Task: estimate the r2SCAN+rVV10 result for Ru_4 cluster on monolayer MoSe2 (lowest form found, unreacted with the surface) (remark: this method missed its lab check; rests on an intact structure that is metastable against reacting with the surface).
Answer: splitting energy into 2-atom + 2-atom adsorbed clusters 3.55 eV

Task: estimate the B2GP-PLYP-D3(BJ)//ωB97X-D3(BJ) result for the gas-phase dissociation InCl(OiPr) → InCl + OiPr (remark: not checked against measurements).
Answer: bond dissociation energy at 0 K 1.15 eV

Q: What does HSE06 hybrid DFT give for the N-N pair (N_i–N_i) in monoclinic hafnium dioxide (in its lowest form at each charge) (remark: not checked against measurements)?
A: The ΔE_form at ε_vol = -1.5% (hydrostatic), q = +2, EF at VBM is 290 meV, the ΔE_form at ε_vol = +1.5% (hydrostatic), q = +2, EF at VBM is -317 meV, the change in defect formation energy at -2% biaxial strain in the (001) plane for charge state +2, with the Fermi level at the VBM is 285 meV, the change in defect formation energy at +2% biaxial strain in the (001) plane for charge state +2, with the Fermi level at the VBM is -336 meV, the formation energy change ΔE_form at the VBM for defect charge +2 (uniaxial stress ∥ [100], -1% strain) is 40 meV and the formation energy change ΔE_form at the VBM for defect charge +2 (uniaxial stress ∥ [100], +1% strain) is -47 meV.

Q: What does HSE06 ΔSCF on r2SCAN geometries give for a Zn atom (neighbours O at 1.97, 2.11, 2.21 and 2.41 Å; H at 1.62 Å; nearest metal Zn at 2.70 Å; 1.62 Å from the defect) at interstitial H (charge -1; as H on metal; nearest metals Zn at 1.6 Å, In at 2.1 Å, Zn at 2.6 Å, Zn at 3.2 Å and Zn at 3.2 Å) in amorphous In-Zn-O with In:Zn = 1:5 (remark: not checked against measurements; a learned potential made the glass; usually not the lowest form at this charge; without the cell's charged background, about 0.2 eV higher per unit of positive charge)?
A: The ΔEB(Zn 2p) with respect to the pristine-film Zn average is 0.64 eV.

Task: estimate the r2SCAN meta-GGA result for Ge at an interstitial site (Ge_i) in titanium disilicide (Fddd, no. 70) (remark: not checked against measurements; it pushes an atom of Si off its site).
Answer: Ge defect formation energy (reference: elemental bulk Ge) 2.65 eV

Q: What does r2SCAN ΔSCF on r2SCAN+rVV10 geometries give for a C atom (bonded to H and 2 C, and to Ru of the surface; one of 2 alike) of intact adsorbed (2,4-dimethylpentadienyl)(ethylcyclopentadienyl)ruthenium on clean RuAl(110) surface (coverage 1.00 per nm²) (remark: not checked against measurements; partly dissociated, with a bond stretched by over 18%)?
A: The core-level C 1s binding-energy shift (relative to C bonded to H, 2 C and Ru in gaseous Ru(EtCp)(dmpd), 1.42, 1.43 and 2.20 Å from its heavy neighbours, after adding the adsorbate-free surface's work function) is -0.90 eV, the initial-state part of the C 1s shift (relative to C bonded to H, 2 C and Ru in gaseous Ru(EtCp)(dmpd), 1.42, 1.43 and 2.20 Å from its heavy neighbours, after adding the adsorbate-free surface's work function) is 1.34 eV and the final-state (screening) part of the C 1s shift (relative to C bonded to H, 2 C and Ru in gaseous Ru(EtCp)(dmpd), 1.42, 1.43 and 2.20 Å from its heavy neighbours, after adding the adsorbate-free surface's work function) is -2.24 eV.

Q: What does PBE0-D3(BJ)//ωB97X-D3(BJ) give for the gas-phase ion-pair formation e⁻ + ZrCpBr2 → ZrCpBr⁺ + Br⁻ + e⁻ (remark: not checked against measurements)?
A: The thermochemical onset at 0 K is 7.49 eV.

Q: What does r2SCAN+rVV10 give for the reaction O-Si(nPr)Cl2* + H2O → O-Si(nPr)Cl(OH)* + HCl (co-reactant's ligand exchange; following O-H* + Si(nPr)Cl3 → O-Si(nPr)Cl2* + HCl; the grafted Si is bonded to one O of the surface) on amorphous SiO2 with a surface OH concentration of 4.1 per nm² (1.45 nm² cell) (remark: not checked against measurements; one patch of a glass that a learned potential made)?
A: The E_ads before reaction (negative = bound) is -0.58 eV, the reaction energy ΔE, separated reactants → separated products is -0.21 eV, the energy change from separated reactants to products still adsorbed on the surface is -0.45 eV and the energy required to desorb the gaseous product is 0.24 eV.

Q: What does transition-state theory on rev-vdW-DF2//r2SCAN+rVV10 give for the reaction N-H* + MoOF4 → N-MoOF3* + HF at a full inhibitor layer of acetic acid (bound by AcOH + NH2* → C2H3O2* + NH3; 4.3 per nm²), less one molecule per cell, on a-Si3N4 surface bearing 4.3 NH2 groups and 4.3 NH groups per nm² (1.16 nm² cell, gas at 10 Pa) (remark: not checked against measurements; its edge-sharing tetrahedra may be unusually reactive; one patch of a glass that a learned potential made; the slab has a lower form; with estimated vibrations)?
A: The Arrhenius activation energy at 400 °C, relative to the adsorbed state is 1.15 eV, the log10 of the forward rate constant from the adsorbed state (s⁻¹) at 400 °C is 4.6, the log10 of the reverse rate constant in s⁻¹ at 400 °C is 7.0, the Arrhenius activation energy for product desorption into the gas phase at 400 °C is 0.41 eV, the lg(k_des/s⁻¹) for gaseous product desorption, T = 400 °C is 11.1 and the log10 of the reaction probability per surface collision at 400 °C is -4.7.

Task: estimate the ωB97M-V/SMD//B3LYP-D4 result for the fourth transition state in the aqueous cleavage of the Si-O bond of SiF3-OB(OH)2 (a cluster model of borosilicate glass) by water (3 further explicit waters, in pure water, associative path; at this point: Si-O breaks).
Answer: Wiberg bond order (WBO) of the silicon–oxygen bond to the leaving group 0.25, intrinsic atomic orbital (IAO) charge on the Si center 2.05 e and net atomic charge of the leaving O from IAO population analysis -0.72 e

Task: estimate the r2SCAN meta-GGA result for an O atom (bonded to 1 In, 2 Ga and 1 Zn; 3.50 Å from the defect) at interstitial H (charge +1; as a hydroxyl; nearest metals Zn at 2.2 Å, Zn at 2.4 Å, Zn at 2.7 Å, In at 2.7 Å and In at 2.9 Å) in amorphous InGaZnO4 (remark: such values missed their lab check; a learned potential made the glass; the sign means little, as η is near 1).
Answer: ¹⁷O quadrupole coupling C_Q (eQV_zz/h) -3.61 MHz and EFG tensor asymmetry 0.99

Task: estimate the LAK on r2SCAN geometries result for an O atom (bonded to 2 In and 2 Ga at 1.98 to 2.10 Å) in amorphous In-Ga-O with In:Ga = 1:1 (defect-free, quenched sample 2) (remark: such values missed their lab check; a learned potential made the glass).
Answer: ¹⁷O quadrupole coupling C_Q (eQV_zz/h) -1.75 MHz

Q: What does CCSD(T)//ωB97X-D3(BJ) give for the gas-phase dissociative ionization e⁻ + ReCl4 → ReCl3 + Cl⁺ + 2 e⁻ (remark: not checked against measurements)?
A: The thermochemical onset at 0 K is 16.03 eV.

Task: estimate the r2SCAN+rVV10 result for wurtzite GaN with Be on 25% of the cation sites and Sn on 25% of the cation sites (stress-free, one quasi-random Ga24Be12Sn12N48 cell, single domain) (remark: not checked against measurements).
Answer: elastic modulus C11 310 GPa, elastic modulus C12 111 GPa, elastic modulus C13 100 GPa, elastic modulus C33 334 GPa and elastic modulus C44 89 GPa

Task: estimate the RPBE result for Si at the Σ3 (112)[1-10] symmetric tilt grain boundary in fcc Ir (one solute atom per 0.72 nm²) (remark: the same calculation in r2SCAN missed its lab check).
Answer: segregation energy at the most stable site, relative to a substitutional site in bulk Ir (negative = favorable segregation) -0.48 eV

Q: What does PBEsol on HSE06 geometries give for B on Si's site next to interstitial Cr in diamond cubic Si (Fd-3m) (charge 0, spin 5/2, about C3v symmetry, nucleus: Si with 1 B at 2.16 Å, 3 Si at 2.37 to 2.46 Å and 1 Cr at 2.59 Å, 2.59 Å from the atom with the most spin, mean of 3 alike)?
A: The Voronoi atomic spin population ρ is 0.083 electrons.

Q: What does r2SCAN+rVV10 give for the reaction Si-N + CH3OH → Si-OCH3 + H-N of one molecule with one Si-N bond in Si44N62H26 model of a-SiN:H with 20% hydrogen content (at one 1.74 Å bond picked as typical, with the attacked Si bonded to 1 H and 3 N, and the leaving N to 3 Si at angles of 111° and 126° to the bond, in the product) (remark: the glass is a bond-switching model; the attacked bond doesn't fully break)?
A: The net Bader charge of the silicon atom under attack is 3.02 e, the Bader charge on the leaving N atom is -2.05 e, the Bader charge of the oxygen from the molecule is -1.38 e and the Bader charge on the transferred H atom is 0.47 e.

Task: estimate the ωB97X-D3(BJ) result for gaseous Ti(SiH2Cl)Cl3.
Answer: μ_tot 1.08 D

Task: estimate the G0W0@r2SCAN + r2SCAN relaxation energies result for a B atom occupying a Zr lattice site (B_Zr) in ferroelectric orthorhombic zirconium oxide (remark: the carriers may be the host's own; a charge may not be stable; the host's gap may be too narrow; the carriers probably lie mostly on the host's atoms; not converged with the cell's size; not checked against measurements).
Answer: (+2/+3) triple donor level above the valence band 0.89 eV

Q: What does r2SCAN+rVV10 give for Pt(MeCp)Me3 adsorbed on fluorinated α-Al2O3(0001), with 15.3 bridging F per nm² (coverage 0.73 per nm², intact)?
A: The d_min(H_ads···F_surf), nonbonded is 2.41 angstrom.

Q: What does PBE0-D3(BJ)//ωB97X-D3(BJ) give for the gas-phase protolysis Ni(CH2CHCH2)Cp + HCOOH → Ni(HCOO)Cp + CH3CHCH2 (remark: the same calculation in ωB97M-V missed its lab check on activation energies)?
A: The Δ‡H at 298 K (triplet PES, referenced to separated reactants) is 22.3 kJ/mol.

Task: estimate the ωB97M-V/SMD//B3LYP-D4 result for the reaction SiH2(OH)-SiH(SiH3)2 + OH⁻ (Si-Si cleavage, aqueous, Si cluster model) (3 further explicit waters, etchant at 1 mol/L, direct path with no adduct) (remark: this method missed its lab check).
Answer: gas-phase electronic energy component of the Gibbs free energy of activation at 25 °C 59.3 kJ/mol, implicit-solvent correction to the activation free energy at 25 °C 12.2 kJ/mol, zero-point energy contribution to the Gibbs free energy of activation at 25 °C -7.7 kJ/mol, thermal enthalpy term ΔH‡_therm of the Gibbs energy of activation at 25 °C -4.7 kJ/mol and entropy term (-TΔS) of the free energy barrier at 25 °C 11.9 kJ/mol

Q: What does ωB97M-V/C-PCM//B3LYP-D4 give for the aqueous cleavage of the Si-O bond of Si(OH)2F-OSiH3 (a cluster model of SiO2) by H3PO4 (3 further explicit waters, etchant at 1 mol/L, an alternative to the lowest path found, associative path) (remark: this method missed its lab check)?
A: The ΔG‡(25 °C, largest rise from reactants or any earlier minimum) is 78.4 kJ/mol.

Q: What does r2SCAN+rVV10 give for the reaction RuCpEt(CO)2 → Ru(C5H5)Et(CO)* + CO* (RuCpEt(CO)2 = dicarbonyl(cyclopentadienyl)(ethyl)ruthenium) on pristine Mo(110) (1.12 nm² cell) (remark: this method missed its lab check on barriers)?
A: The energy barrier with respect to the adsorbed state is 0.14 eV and the TS energy relative to separated reactants is -4.16 eV.

Task: estimate the HSE06 on r2SCAN+rVV10 geometries result for a 5-layer stack of BN in Ab Ca Ac Cb Bc stacking (sites lettered from the bottom, anions in capitals) (remark: not checked against measurements).
Answer: conduction band minimum at M relative to the top vacuum level -0.976 eV, projected weight of the lowest-energy conduction band state on layer 1 from the bottom 2 %, projected weight of the lowest-energy conduction band state on layer 2 from the bottom 9 %, projected weight of the lowest-energy conduction band state on layer 3 from the bottom 26 %, projected weight of the lowest-energy conduction band state on layer 4 from the bottom 40 % and projected weight of the lowest-energy conduction band state on layer 5 from the bottom 24 %

Task: estimate the r2SCAN+rVV10//rev-vdW-DF2 result for the dissociation of adsorbed BH into adsorbed B and H on Rh(111) with 13.9 preadsorbed F atoms per nm² (1.01 nm² cell) (remark: the same calculation in rev-vdW-DF2 missed its lab check on clean surfaces' barriers; an adsorbed state may be short-lived; only an estimate, as no saddle converged; the slab's lower magnetic state isn't used).
Answer: intrinsic activation energy of the surface step, from the adsorbed reactant 1.91 eV

Q: What does PBEsol on rescaled r2SCAN geometries give for the V_Os–B complex in AlOs (Pm-3m, no. 221) (B next to 7 Os and 1 Al, one Al atom moved from its own site to a site of Os, including the vacancy's formation, B taken from B2H6 with release of H2, removed Os referred to the pure element) (remark: not checked against measurements)?
A: The E_sol (no ZPE) is 1.75 eV and the solution energy with zero-point vibrational energy (ZPVE) evaluated at the r2SCAN level is 1.37 eV.

Q: What does RPBE on r2SCAN geometries give for vacancy-assisted Li migration in tungsten (Im-3m, no. 229) (on W's site, paired with a vacancy of W) (remark: the same calculation in r2SCAN missed its lab check on differences between solutes)?
A: The diffusion activation energy at the equilibrium vacancy concentration is 4.90 eV and the activation energy for diffusion with a frozen-in vacancy concentration is 1.66 eV.

Task: estimate the HSE06 on r2SCAN geometries result for a Ga atom (neighbours O at 1.84, 1.86, 1.86 and 1.87 Å; nearest metal Ga at 3.06 Å; 4.41 Å from the defect) at an O vacancy (charge +1; the missing O was bonded to 1 In and 2 Ga; nearest metals In at 1.6 Å, Ga at 2.6 Å, Ga at 3.1 Å, Zn at 3.3 Å and Ga at 3.4 Å) in amorphous 1:4:1 indium-gallium-zinc oxide (remark: not checked against measurements; a learned potential made the glass; this method's Ga and In couplings were 30 to 70% too small in two measured radicals; the isotropic part lacks core polarization; this form is never the stable one in HSE06).
Answer: isotropic ⁶⁹Ga hyperfine interaction A_iso 45.2 MHz, principal value of A(⁶⁹Ga) with the smallest magnitude 43.6 MHz, ⁶⁹Ga hyperfine coupling Ayy (intermediate-magnitude principal value) 43.9 MHz and largest-magnitude principal value of the ⁶⁹Ga hyperfine tensor 48.2 MHz

Task: estimate the scalar-relativistic Hartree-Fock result for an isolated pair of neutral Ru and Au atoms (lowest electronic state found, classical scattering by the repulsive part of the potential, by centre-of-mass energy) (remark: not checked against measurements).
Answer: cross section for momentum transfer at an energy of 100 eV 5.32 Å², cross section for momentum transfer at an energy of 300 eV 3.45 Å², cross section for momentum transfer at an energy of 1000 eV 2.04 Å² and cross section for momentum transfer at an energy of 3000 eV 1.16 Å²

Task: estimate the r2SCAN meta-GGA result for an O vacancy holding one H in amorphous In-Ga-Zn oxide (In:Ga:Zn = 1:3:2) (charge 0, with H bonded to Ga at 1.64 Å, Zn at 2.02 Å, and 2.68 Å from the nearest O) (remark: a learned potential made the glass).
Answer: q_Bader(H) -0.45 e

Task: estimate the CCSD(T)//ωB97X-D3(BJ) result for gaseous Ge(SiH3) (name: (silyl)germanium) (remark: not checked against measurements).
Answer: vertical ionization energy 7.65 eV, adiabatic ionization energy 7.52 eV, electron affinity (vertical) 1.54 eV, adiabatic electron affinity (EA_a) 1.66 eV and negative-ion vertical detachment energy 1.74 eV